Calculated properties

Calculations on silver vanadium fluoride (Ag3V2F14) (C2/m, No. 12) with r2SCAN+U yield a V/N of 20 Å³ per atom.
Calculations on rubidium potassium aluminum oxide (RbK2AlO3) (C2/m, No. 12) with r2SCAN meta-GGA yield a volumetric mass density of 3.16 g/cm3, an energy relative to competing phases of 14 meV atom⁻¹ and a cohesive energy per atom of 4.22 eV per atom.